DFT results

r²SCAN gives cubic Ti$_2$NiS$_4$ (Fd$\bar{3}$m, No. 227) an absorption cross section per particle volume (C$_{abs}$/V) for a small sphere immersed in water, 400 to 700 nm of 23 μm²/μm³ and an absorption cross section per particle volume (C$_{abs}$/V) for a small sphere immersed in water, 700 to 1350 nm of 6.9 μm²/μm³.

r2SCAN+rVV10 gives tetragonal Bi$_5$GaSr$_2$ (I4mm, No. 107) an absorption cross section per particle volume (C$_{abs}$/V) for a small sphere immersed in water, 400 to 700 nm of 15 μm²/μm³ and an absorption cross section per particle volume (C$_{abs}$/V) for a small sphere immersed in water, 700 to 1350 nm of 3.4 μm²/μm³.

r²SCAN gives hexagonal Co$_3$HfSi$_2$ (P6/mmm, No. 191) an absorption cross section per particle volume (C$_{abs}$/V) for a small sphere immersed in water, 400 to 700 nm of 15 μm²/μm³ and an absorption cross section per particle volume (C$_{abs}$/V) for a small sphere immersed in water, 700 to 1350 nm of 5.6 μm²/μm³.

r²SCAN predicts that tetragonal MoNd$_2$C$_2$ (P4$_2$/mnm, No. 136) has an absorption cross section per particle volume (C$_{abs}$/V) for a small sphere immersed in water, 400 to 700 nm of 15 μm²/μm³ and an absorption cross section per particle volume (C$_{abs}$/V) for a small sphere immersed in water, 700 to 1350 nm of 5.5 μm²/μm³.

r²SCAN predicts that FeRhAu2 (P4mm) has an absorption cross section per particle volume (C$_{abs}$/V) for a small sphere immersed in water, 400 to 700 nm of 15 μm²/μm³ and an absorption cross section per particle volume (C$_{abs}$/V) for a small sphere immersed in water, 700 to 1350 nm of 4.0 μm²/μm³.

r²SCAN gives orthorhombic cobalt disilicide (Cmce, No. 64) an absorption cross section per particle volume (C$_{abs}$/V) for a small sphere immersed in water, 400 to 700 nm of 11 μm²/μm³ and an absorption cross section per particle volume (C$_{abs}$/V) for a small sphere immersed in water, 700 to 1350 nm of 8.4 μm²/μm³.

r2SCAN+rVV10 gives trigonal MoWTeSeS$_2$ (P3m1, No. 156) an absorption cross section per particle volume (C$_{abs}$/V) for a small sphere immersed in water, 400 to 700 nm of 5.7 μm²/μm³ and an absorption cross section per particle volume (C$_{abs}$/V) for a small sphere immersed in water, 700 to 1350 nm of 0.81 μm²/μm³.

r²SCAN predicts that tetragonal Ga$_2$CoHf (I4mm, No. 107) has an absorption cross section per particle volume (C$_{abs}$/V) for a small sphere immersed in water, 400 to 700 nm of 9.8 μm²/μm³ and an absorption cross section per particle volume (C$_{abs}$/V) for a small sphere immersed in water, 700 to 1350 nm of 4.3 μm²/μm³.

r²SCAN gives orthorhombic PtMgGe (Pnma, No. 62) an absorption cross section per particle volume (C$_{abs}$/V) for a small sphere immersed in water, 400 to 700 nm of 20 μm²/μm³ and an absorption cross section per particle volume (C$_{abs}$/V) for a small sphere immersed in water, 700 to 1350 nm of 4.6 μm²/μm³.

r²SCAN predicts that cubic Mg$_3$Sc (Pm$\bar{3}$m, No. 221) has an absorption cross section per particle volume (C$_{abs}$/V) for a small sphere immersed in water, 400 to 700 nm of 19 μm²/μm³ and an absorption cross section per particle volume (C$_{abs}$/V) for a small sphere immersed in water, 700 to 1350 nm of 5.6 μm²/μm³.

r²SCAN gives V2MnNi9 (P4/mmm) an absorption cross section per particle volume (C$_{abs}$/V) for a small sphere immersed in water, 400 to 700 nm of 8.2 μm²/μm³ and an absorption cross section per particle volume (C$_{abs}$/V) for a small sphere immersed in water, 700 to 1350 nm of 2.4 μm²/μm³.

r2SCAN+rVV10 predicts that tetragonal Ge$_5$SbTe$_4$ (I4/mmm, No. 139) has an absorption cross section per particle volume (C$_{abs}$/V) for a small sphere immersed in water, 400 to 700 nm of 5.7 μm²/μm³ and an absorption cross section per particle volume (C$_{abs}$/V) for a small sphere immersed in water, 700 to 1350 nm of 1.3 μm²/μm³.

r²SCAN gives rhombohedral Ti$_4$C$_3$N (R$\bar{3}$m, No. 166) an absorption cross section per particle volume (C$_{abs}$/V) for a small sphere immersed in water, 400 to 700 nm of 9.9 μm²/μm³ and an absorption cross section per particle volume (C$_{abs}$/V) for a small sphere immersed in water, 700 to 1350 nm of 9.4 μm²/μm³.

r²SCAN predicts that monoclinic Au$_3$Cu$_2$Pt (C2/m, No. 12) has an absorption cross section per particle volume (C$_{abs}$/V) for a small sphere immersed in water, 400 to 700 nm of 22 μm²/μm³ and an absorption cross section per particle volume (C$_{abs}$/V) for a small sphere immersed in water, 700 to 1350 nm of 4.2 μm²/μm³.

r²SCAN predicts that tetragonal In$_{19}$Mg (P4/mmm, No. 123) has an absorption cross section per particle volume (C$_{abs}$/V) for a small sphere immersed in water, 400 to 700 nm of 3.4 μm²/μm³ and an absorption cross section per particle volume (C$_{abs}$/V) for a small sphere immersed in water, 700 to 1350 nm of 1.0 μm²/μm³.

r²SCAN gives orthorhombic YCaSi$_3$ (Cmcm, No. 63) an absorption cross section per particle volume (C$_{abs}$/V) for a small sphere immersed in water, 400 to 700 nm of 18 μm²/μm³ and an absorption cross section per particle volume (C$_{abs}$/V) for a small sphere immersed in water, 700 to 1350 nm of 5.7 μm²/μm³.

r²SCAN gives Ti3Ru2Zn (P4/mmm) an absorption cross section per particle volume (C$_{abs}$/V) for a small sphere immersed in water, 400 to 700 nm of 8.8 μm²/μm³ and an absorption cross section per particle volume (C$_{abs}$/V) for a small sphere immersed in water, 700 to 1350 nm of 3.1 μm²/μm³.

r²SCAN gives Sc3RhO (I4/mcm) an absorption cross section per particle volume (C$_{abs}$/V) for a small sphere immersed in water, 400 to 700 nm of 15 μm²/μm³ and an absorption cross section per particle volume (C$_{abs}$/V) for a small sphere immersed in water, 700 to 1350 nm of 9.3 μm²/μm³.

r2SCAN+rVV10 gives monoclinic Bi$_2$AuSr$_2$ (C2/m, No. 12) an absorption cross section per particle volume (C$_{abs}$/V) for a small sphere immersed in water, 400 to 700 nm of 13 μm²/μm³ and an absorption cross section per particle volume (C$_{abs}$/V) for a small sphere immersed in water, 700 to 1350 nm of 4.9 μm²/μm³.

r²SCAN gives Ti5Si2P (I4/mcm) an absorption cross section per particle volume (C$_{abs}$/V) for a small sphere immersed in water, 400 to 700 nm of 15 μm²/μm³ and an absorption cross section per particle volume (C$_{abs}$/V) for a small sphere immersed in water, 700 to 1350 nm of 6.0 μm²/μm³.

r²SCAN predicts that monoclinic ordered W$_{0.5}$Mo$_{0.5}$ (P2$_1$/m, No. 11) has an absorption cross section per particle volume (C$_{abs}$/V) for a small sphere immersed in water, 400 to 700 nm of 9.6 μm²/μm³ and an absorption cross section per particle volume (C$_{abs}$/V) for a small sphere immersed in water, 700 to 1350 nm of 5.0 μm²/μm³.

r²SCAN gives tetragonal Pd$_6$NbSb (P4/mmm, No. 123) an absorption cross section per particle volume (C$_{abs}$/V) for a small sphere immersed in water, 400 to 700 nm of 11 μm²/μm³ and an absorption cross section per particle volume (C$_{abs}$/V) for a small sphere immersed in water, 700 to 1350 nm of 3.6 μm²/μm³.

r²SCAN predicts that ZrTa2Ga4 (I4/mmm) has an absorption cross section per particle volume (C$_{abs}$/V) for a small sphere immersed in water, 400 to 700 nm of 12 μm²/μm³ and an absorption cross section per particle volume (C$_{abs}$/V) for a small sphere immersed in water, 700 to 1350 nm of 4.4 μm²/μm³.

r2SCAN+rVV10 gives rhombohedral BiIn$_2$Te (R$\bar{3}$m, No. 166) an absorption cross section per particle volume (C$_{abs}$/V) for a small sphere immersed in water, 400 to 700 nm of 12 μm²/μm³ and an absorption cross section per particle volume (C$_{abs}$/V) for a small sphere immersed in water, 700 to 1350 nm of 5.6 μm²/μm³.

r²SCAN predicts that Y2Zn3Al (Imm2) has an absorption cross section per particle volume (C$_{abs}$/V) for a small sphere immersed in water, 400 to 700 nm of 28 μm²/μm³ and an absorption cross section per particle volume (C$_{abs}$/V) for a small sphere immersed in water, 700 to 1350 nm of 5.6 μm²/μm³.

r²SCAN gives hexagonal Ga$_2$Pt$_3$Sc (P6$_3$/mmc, No. 194) an absorption cross section per particle volume (C$_{abs}$/V) for a small sphere immersed in water, 400 to 700 nm of 15 μm²/μm³ and an absorption cross section per particle volume (C$_{abs}$/V) for a small sphere immersed in water, 700 to 1350 nm of 6.5 μm²/μm³.

r²SCAN gives monoclinic Pd$_3$CaB (P2$_1$/m, No. 11) an absorption cross section per particle volume (C$_{abs}$/V) for a small sphere immersed in water, 400 to 700 nm of 19 μm²/μm³ and an absorption cross section per particle volume (C$_{abs}$/V) for a small sphere immersed in water, 700 to 1350 nm of 5.8 μm²/μm³.

r2SCAN+rVV10 predicts that rhombohedral YLa$_3$Ba$_4$Te$_8$ (R$\bar{3}$m, No. 166) has an absorption cross section per particle volume (C$_{abs}$/V) for a small sphere immersed in water, 400 to 700 nm of 5.5 μm²/μm³ and an absorption cross section per particle volume (C$_{abs}$/V) for a small sphere immersed in water, 700 to 1350 nm of 25 μm²/μm³.

r²SCAN gives ScRu2RhC (P4/mmm) an absorption cross section per particle volume (C$_{abs}$/V) for a small sphere immersed in water, 400 to 700 nm of 7.9 μm²/μm³ and an absorption cross section per particle volume (C$_{abs}$/V) for a small sphere immersed in water, 700 to 1350 nm of 4.6 μm²/μm³.

r²SCAN gives Ca5Au6Zn (Immm) an absorption cross section per particle volume (C$_{abs}$/V) for a small sphere immersed in water, 400 to 700 nm of 31 μm²/μm³ and an absorption cross section per particle volume (C$_{abs}$/V) for a small sphere immersed in water, 700 to 1350 nm of 5.3 μm²/μm³.

r²SCAN predicts that LaGe3 (P63/mmc) has an absorption cross section per particle volume (C$_{abs}$/V) for a small sphere immersed in water, 400 to 700 nm of 11 μm²/μm³ and an absorption cross section per particle volume (C$_{abs}$/V) for a small sphere immersed in water, 700 to 1350 nm of 2.8 μm²/μm³.

r²SCAN gives tetragonal Sn$_3$Ir$_4$MgY$_2$ (P$\bar{4}$m2, No. 115) an absorption cross section per particle volume (C$_{abs}$/V) for a small sphere immersed in water, 400 to 700 nm of 17 μm²/μm³ and an absorption cross section per particle volume (C$_{abs}$/V) for a small sphere immersed in water, 700 to 1350 nm of 6.7 μm²/μm³.